First-principles data

| crystal | space group | system | functional | remark | result |
|---|---|---|---|---|---|
| BeHg5Te6(0 1 0) slab | #8 | thickness t = 20.2 Å | SCAN+rVV10 | doubtful: it includes the strain energy of another functional's geometry | surface energy 0.22 J/m2 |
| Ba2CuTeO6 | I4/mmm | Nb substituting for Te, 1 in 4 | DFT-PBEsol | doubtful: two programs disagree under PBEsol | spin polarisation near the Fermi level -30.97 % |
| CaCuGe2Pt(1 0 0) slab | #119 | thickness t = 8.4 Å | DFT-HSE06 | - | work function 3.98 eV |
| AsP | #166 | tellurium substitutional on phosphorus, 1 of 26 replaced | r2SCAN+rVV10 | - | substitution energy 1.40 eV |
| Pt7Ti | #12 | tantalum substitutional on titanium, 1 of 4 replaced | DFT-r2SCAN | - | substitution energy 0.61 eV |
| La4Ru4AlGa | C2 | - | MACE-MPA-0 (machine-learned potential) | - | formation energy -0.43 eV/atom |
| C15 Ir2Yb | - | - | DFT-PBEsol | - | density of states within about 0.4 eV of the Fermi level 0.872 states/eV per atom |
| AsCoTe(0 0 1) slab | #198 | thickness t = 11.8 Å | MACE-MPA-0 (machine-learned potential) | - | surface energy 0.67 J/m2 |